Simulation summary

Formula	Space group	Theory	Optical absorption edge at 1 μm⁻¹ (direct transitions only) [eV]	Computed absorption edge offset above E_g [eV]	Optical absorption edge at 10 μm⁻¹ (direct transitions only) [eV]	Direct optical absorption coefficient α at λ = 589 nm [per μm]	Ideal solar cell efficiency η (thickness L = 0.5 μm, direct absorption) [%]
FeLuH5	Cmcm, No. 63	r2SCAN shifted to the HSE06 gap	3.23	0.00	3.24	0.00	2.7
C7H12N4O5	P21	r2SCAN+rVV10 shifted to the HSE06 gap	5.37	0.05	5.76	0.00	0.0
VO3H	P2_1/m, No. 11	r2SCAN+rVV10 shifted to the HSE06 gap	3.61	0.16	3.75	0.00	0.8
orthorhombic CoYbO3	-	r2SCAN+U shifted to the HSE06 gap	3.17	0.03	3.29	0.00	2.9
Sn2PbBr6	R-3m, No. 166	r2SCAN+rVV10 shifted to the HSE06 gap	3.09	0.38	3.56	0.00	3.8
W2YbLiO8	P2/c, No. 13	r2SCAN shifted to the HSE06 gap	4.68	0.05	7.78	0.00	0.0
C25H25BrO5	P1, No. 1	r2SCAN+rVV10 shifted to the HSE06 gap	4.19	0.01	4.54	0.00	0.0
silicon(IV) sulfide	P2_1/c, No. 14	r2SCAN+rVV10 shifted to the HSE06 gap	4.49	0.21	4.95	0.00	0.0